DFT results

compound & system & theory & remark & lower limit of log10 of the uptake rate on Ru(0001) over that on ZnO (150 °C) & lower limit of log10 of the uptake rate on Ru(0001) over that on ZnO (250 °C) & lower limit of log10 of the uptake rate on Ru(0001) over that on ZnO (350 °C) & upper limit of log10 of the uptake rate on Ru(0001) over that on ZnO (150 °C) & upper limit of log10 of the uptake rate on Ru(0001) over that on ZnO (250 °C) & upper limit of log10 of the uptake rate on Ru(0001) over that on ZnO (350 °C) \\
\hline
bare Ru(0001) versus hydroxylated wurtzite ZnO(0001), with 5.6 bridging OH per nm² & initial uptake of bis(cyclopentadienyl)ruthenium with no inhibitor, precursor partial pressure 10 Pa & transition-state theory on rev-vdW-DF2//r2SCAN+rVV10 (no better than guessing on published processes) & this method missed its lab check on sticking probabilities; first steps on ideal surfaces, not a film's selectivity; the limits are for a further step that takes 1 s or no time; this approach missed its lab check on selectivity; uptake on Ru(0001) may be too high & 16.5 & 14.2 & 12.7 & 18.5 & 15.9 & 14.0 \\